SrCaAuZn3 (space group Cm)
functional: LDA
remark: doubtful: it includes the strain energy of another functional's geometry
energy of mixing from Ca2AuZn3 and Sr2AuZn3 in the Cm structure: -3.792 meV/atom

ordered Sr1.5Ca0.5AuZn3 (space group Pm)
functional: PET-OMat-S (machine-learned potential)
remark: doubtful: the cell and its end members may not have kept one structure
energy of mixing from Ca2AuZn3 and Sr2AuZn3 in the Cm structure: 6.437 meV/atom